DFT results

(112̄0)-oriented Cd₃STe₂ surface in P3m1, 4.4 Å film
functional: r2SCAN
CBM depth below vacuum: 3.37 eV

(110)-oriented Cs₂Te₃ surface in Cmc2₁, 6.9 Å film
functional: r2SCAN
CBM depth below vacuum: 2.72 eV

(112̄0)-oriented NaLiBe₂As₂ surface in P3̄m1, 3.8 Å film
functional: TASK
CBM depth below vacuum: 1.14 eV

(112̄0)-oriented YSiO surface in R3̄m, 7.5 Å film
functional: EV93
CBM depth below vacuum: 3.17 eV

(001)-oriented NaAsS₂ surface in C2/c, 5.5 Å film
functional: r2SCAN
CBM depth below vacuum: 3.97 eV

(110)-oriented ordered Ga₀.₅Al₀.₅Bi surface in I4̄2d, 6.7 Å film
functional: r2SCAN
CBM depth below vacuum: 4.36 eV

(100)-oriented KBiO₂ surface in C2/c, 15.9 Å film
functional: LDA
CBM depth below vacuum: 3.59 eV

CdAlAsSe in R3m, (11-20) surface, 6.2 Å film
functional: r2SCAN
CBM depth below vacuum: 4.24 eV

(112̄0)-oriented ordered Cd₀.₅Hg₀.₅S surface in P3m1, 4.1 Å film
functional: PBEsol
CBM depth below vacuum: 4.01 eV

(010)-oriented SrMn₂F₆ surface in C2/m, 4.1 Å film
functional: r²SCAN+rVV10
remark: not the ground state
CBM depth below vacuum: 2.36 eV

SnGeSSe in P2₁/m, two-dimensional crystal, 2 layers
functional: MS2
CBM depth below vacuum: 3.91 eV

cadmium oxide (CdO) in Pm3̄n, (111)-oriented surface, 5.4 Å film
functional: r2SCAN
CBM depth below vacuum: 4.45 eV